Computed values

CdCrO₂ (R3̄m, #166)
functional: r2SCAN
volume per atom: 13 Å³/atom

Ge4H8N2S2 (C2/c)
functional: r²SCAN+rVV10
volume per atom: 14 Å³/atom

Zn₄CdMgSe₆ (P3m1, #156)
functional: PBEsol
remark: doubtful
average high-frequency dielectric constant: 7.000
orientationally averaged refractive index in the long-wavelength limit: 2.646

Ag₅Co₆Ta (Cmmm, #65)
functional: r2SCAN
formation energy: 0.4 eV/atom

Cu₃AlTi (R3̄m, #166), 37% unlike-species pairs, R3̄m ordering
functional: r2SCAN
average DOS within approximately ±0.4 eV of the Fermi level: 0.527 states/eV per atom

NiPd₃Fe₃Mn (Pmm2, #25)
functional: PBEsol
volume per atom: 13 Å³/atom

FeLiO₃ (R3̄, #148)
functional: HSE06
calculated lowest direct bandgap: 2.713 eV
largest local spin magnetic moment μ_spin: 2.756 μB

KAlZr2O6 (Pmmm)
functional: SevenNet-l3i5+D3(BJ) (machine-learned potential)
G_Hill: 36.42 GPa
Young's modulus E in the Hill approximation: 101.1 GPa
ν_VRH: 0.387
speed of sound (longitudinal, polycrystalline): 7.128 km/s
S-wave velocity of the polycrystalline material: 3.056 km/s
Debye temperature derived from elastic moduli: 420.0 K

ZnCa (Pnma, #62)
functional: AM05
remark: doubtful: it includes the strain energy of another functional's geometry
formation energy: -0.2 eV/atom

PdPt₂IrSi₄ (Pm, #6), uniaxially strained by -1.6% along [001]
functional: r²SCAN+rVV10
average DOS within approximately ±0.2 eV of the Fermi level: 0.215 states/eV per atom

CrCsTeO₆ (P312, #149), at a pressure of 5 GPa
functional: LAK
remark: doubtful
hole conductivity effective mass (directional harmonic mean): 3.425 mₑ

C10H12Sb2O4 (P-1)
functional: rVV10
calculated lowest direct bandgap: 3.262 eV

C₆FI₂N₃O₆ (C2, #5), in the C₆HI₂N₃O₆ lattice
functional: HISS+SOC
calculated electronic band gap: 2.9 eV

PdTiSi (Pnma, #62)
functional: mBEEF
formation energy: -0.9 eV/atom

GeTiO3 (P4mm), at 12 GPa
functional: SCAN
hole conductivity effective mass (directional harmonic mean): 0.551 mₑ

Al₄CoRu₃La₂ (P4̄m2, #115), in the La₂Ru₃CoGa₄ lattice
functional: PBEsol
bulk modulus: 118 GPa